Simulation summary

Within HSEsol, tetragonal MgAg7BeIn23As16Se16 (space group P-42m) is found to have a volume of 27 Å³ per atom.
cubic NbNi6Be (space group Pm-3m) was studied in DFT (r2SCAN), where its volume equals 11 Å³ per atom.
Within r2SCAN+U, cubic CsRbNaFeF6 (space group F-43m) is found to have a volume of 16 Å³ per atom.
cubic NaY3GeS3 (space group I4132) was studied in DFT (r2SCAN), where its volume equals 23 Å³ per atom.
tetragonal KCu4Se3 (space group P4/mmm) was studied in DFT (r2SCAN), where its volume equals 19 Å³ per atom.
Within DFT (PBEsol), Ca3Ir8Ge4As4 (space group P4/mmm) is found to have a volume of 19 Å³ per atom.
orthorhombic Zr2Sn3Te2 (space group Cmcm) was studied in r2SCAN+rVV10, where its volume equals 25 Å³ per atom.
orthorhombic Mg2Ir2Zn (space group Immm) was studied in DFT (r2SCAN), where its volume equals 17 Å³ per atom.
orthorhombic BaCuScTe2S (space group Cmcm) was studied in HSE06+D3, where its volume equals 25 Å³ per atom.
Within DFT (r2SCAN), monoclinic Ni9IrPt2 (space group C2/m) is found to have a volume of 12 Å³ per atom.
triclinic Li2Mo3S4 (space group P1) was studied in DFT (r2SCAN), where its volume equals 16 Å³ per atom.
Within DFT (r2SCAN), monoclinic HfTi2O6 (space group C2/m) is found to have a volume of 11 Å³ per atom.
Within DFT (PBEsol), monoclinic Y5TaN6 (space group C2/m) is found to have a volume of 13 Å³ per atom.
trigonal ZrAl4C4 (space group P-3m1) was studied in DFT (r2SCAN), where its volume equals 12 Å³ per atom.
Ca6In2NF (space group Fm-3m) was studied in DFT (r2SCAN), where its volume equals 24 Å³ per atom.
ε-Fe5Al8 was studied in DFT (r2SCAN), where its volume equals 13 Å³ per atom.
Within hybrid DFT (HSE06), orthorhombic BaHoCuS3 (space group Cmcm) is found to have a volume of 23 Å³ per atom.
Within DFT (PBEsol), orthorhombic Y3PtC (space group Cmcm) is found to have a volume of 21 Å³ per atom.
orthorhombic Mg3HgSe4 (space group Pmn21) was studied in r2SCAN+rVV10, where its volume equals 27 Å³ per atom.
orthorhombic Cd6(SH)S5Cl (space group Pmc21) was studied in HSE06+D3, where its volume equals 23 Å³ per atom.
rhombohedral Au2Zr6N5 (space group R-3m) was studied in DFT (r2SCAN), where its volume equals 14 Å³ per atom.
Within DFT (r2SCAN), trigonal Pd8InB (space group P-31m) is found to have a volume of 15 Å³ per atom.
trigonal Cs2Sc6S9 (space group P-31m) was studied in r2SCAN+rVV10, where its volume equals 24 Å³ per atom.
rhombohedral RbNa2Th6Mg8P8N6H (space group R3m) was studied in r2SCAN+rVV10, where its volume equals 20 Å³ per atom.